Simulation summary

Calculations on LiCuZr4S8 (space group I-4m2) with GGA-PBE yield a density of states within about 0.4 eV of the Fermi level of 0.384 states/eV per atom.
With GGA-PBE, we obtain for the Na3As-type lithium phosphide(11-20) surface (film 10.6 angstroms in thickness) a mean distance to the nearest neighbour of 2.436 Å, a distance between the film's outermost nuclei of 8.581 Å and a shortest distance between two atoms of 2.337 Å.
Calculations on ordered Zn0.25Cd0.75Cl1.5Br0.5 (space group P3m1) with PBE+D3(BJ) yield a mean electronic relative permittivity of 3.710.
Calculations on In5AlAs6 (space group Pmm2) with GGA-PBEsol yield a formation energy of -0.23 eV per atom.
Calculations on a slab cut parallel to the (001) plane of FeMoSi2 (ca. 9 Å thick, in the ordered crystal's own setting) with GGA-PBEsol yield a work function of 3.92 eV.
With GGA-PBEsol, we obtain for the ordered Ga0.25Al0.75N(11-20) surface (space group P3m1) (film 6.3 angstroms in thickness) a surface energy of 2.24 J/m².
With rSCAN, we obtain for a neutral Ge vacancy (site 5 of 6) in SnSi5Ge6 (space group P3m1) (36-atom cell) (remark: doubtful) a net spin moment of the cell of 0.229 μB and a largest spin moment on one atom of 0.015 μB.
With GGA-PBE, we obtain for Ta3NbN4 (space group Cmm2) a lattice constant a of 5.789 Å, a lattice constant b of 5.901 Å and a lattice constant c of 5.118 Å.
Calculations on Sn-site P (next to 1 Ge and 3 Sn) in ordered Sn0.25Ge0.75 (space group P3m1) (doped with 16.7% phosphorus) with r²SCAN yield a density of states within about 0.4 eV of the Fermi level of 0.168 states/eV per atom.
Calculations on In-site Ge (next to 1 Ga and 3 S) in ordered In0.75Ga0.25Se0.5S0.5 (space group P3m1) (doped with 16.7% germanium) with PBE+D3(BJ) yield a lattice constant a of 3.896 Å, a lattice constant c of 15.99 Å, a mean distance from the doped site to its 4 nearest neighbours of 2.429 Å and a change in volume per atom of -0.810 %.
Calculations on Cd-site Hg in sphalerite-type cadmium telluride (1/16 substitution) with HSE06@PBE yield a theoretical widest gap near the Fermi level of 1.223 eV and a theoretical gap between filled and empty levels of 1.223 eV. In the lab, undoped CdTe (β, F-43m) shows a band gap of 1.44 eV (300 K).
Calculations on full-Heusler NbFe2Al (space group Fm-3m) with GGA-PBE yield a lattice constant a of 5.908 Å.
Calculations on Na4PdAu3Pb4 (space group C222) with GGA-PBEsol yield a theoretical band gap of 0.00 eV.
Calculations on the ordered Hf0.5Zr0.5O2(010) surface (space group P21/m) (film 7.1 angstroms in thickness) with GGA-PBE yield an electron affinity of 2.26 eV.
With r2SCAN+D3(BJ), we obtain for TiPt3SSe7 (space group Pm) a lattice constant a of 6.246 Å, a lattice constant b of 3.652 Å, a lattice constant c of 11.25 Å and a β of the conventional cell of 90.39 °.
Calculations on the (010) surface of MgCd2ZnTe4 (space group Cm) (4.6 Å film) with GGA-PBE yield a surface energy of 0.18 J/m².